Within DFT-r2SCAN, Zr replacing Si at the coincidence-lattice interface between Si-terminated CoSi2(111) and Ta-terminated TaN(0001) in the WC structure (optimal segregation site, A = 0.86 nm² per solute, coincidence lattice of 7:12 surface meshes, azimuthal rotation 10.9°, TaN strained by -2.2% and -2.2%) (remark: an idealized interface, with no sites tried inside the TaN) is found to have a solute-to-nearest-Co distance for the Zr solute of 2.42 Å, a solute-to-nearest-Si distance for the Zr solute of 2.67 Å, a q_Bader of the Zr solute of 1.56 e, a Hirshfeld magnetic moment of the Zr solute of 0.00 μB and a Voronoi volume V_V of solute Zr of 16.2 Å³.